Calculated properties

CsSrFe4As4 [C2/m, monoclinic] | DFT (PBE) (remark: doubtful: it includes the strain energy of another functional's geometry) | heat of formation -0.3 eV atom⁻¹
Ag11CuSn4 [Amm2, orthorhombic], ε_biax = +2.4% in the (001) plane | DFT (PBE) | average volume per atom 19 Å³/atom
OsPAs [Pmn2_1, orthorhombic] | DFT (PBE) | average volume per atom 16 Å³/atom
Li6CuGa [P-6m2, hexagonal] | DFT-LDA | density of states within about 0.2 eV of the Fermi energy 0.368 states/eV per atom
ordered Ge0.125Si0.875 [Pm, monoclinic], +1.5% [010]/[100] shear strain | PBE0@PBE | theoretical minimum direct energy gap 1.574 eV
RuTl3 [P4_2/mnm, tetragonal] | DFT (r2SCAN) | theoretical minimum direct energy gap 0.431 eV
YInN2 [R-3m, rhombohedral], P = 1.5 GPa | DFT (PBEsol) (remark: without LO-TO splitting) | highest Γ-point phonon frequency 550 1/cm
Pb2FeNbO6 [P4/mmm], +2.4% biaxial strain in the (001) plane | DFT (PBE) (remark: not the ground state; doubtful) | density of states within about 0.2 eV of the Fermi energy 0.289 states/eV per atom
SiGe7 [Pmm2], +1.5% shear strain between [100] and [010] | DFT-LDA | lowest optical phonon frequency at Γ (imaginary shown as negative) 76.96 1/cm
ordered Hf0.5Zr0.5N [P-6m2, hexagonal], in the HfTiN2 lattice | DFT (r2SCAN) | density of states within about 0.2 eV of the Fermi energy 0.223 states/eV per atom | mean Fermi velocity ⟨vF⟩ 5.156 10⁵ m/s
Ge5SSe2Te2 [P1, triclinic], ordered Cm structure with 0% unlike-atom pairs | SevenNet-l3i5 (machine-learned potential) | average volume per atom 26 Å³/atom
GeSb2STe3, 2D sheet, uniaxial strain εxx = +1.6%, x ∥ shortest lattice vector | hybrid DFT (HSE06) | theoretical minimum direct energy gap 0.657 eV
hcp Ru [P63/mmc], at 8 GPa | DFT-LDA | density of states within about 0.2 eV of the Fermi energy 0.739 states/eV per atom | mean Fermi velocity ⟨vF⟩ 7.237 10⁵ m/s
In6PAs3Sb2 [P3m1, trigonal], ε_biax = -1.2% in the (0001) plane | DFT (PBE) | ΔE vs. the undeformed cell 3.233 meV per atom | mean in-plane stress (negative in compression) -1.213 GPa
In2Ga4As5Sb [P3m1, trigonal], +2% axial strain in the [11-20] direction | PET-OMat-S (machine-learned potential) | ΔE vs. the undeformed cell 2.126 meV per atom | uniaxial tensile stress (negative in compression) 1.286 GPa
Sb2Te3 [R-3m], +2% biaxial strain in the (0001) plane, other dimensions held | HSEsol (remark: doubtful: the step to a band edge, which was taken from another method's bands, may not hold here) | theoretical Eg 0.0 eV [experiment: unstrained Sb2Te3 (rhombohedral, R-3m): band gap 0.3 eV]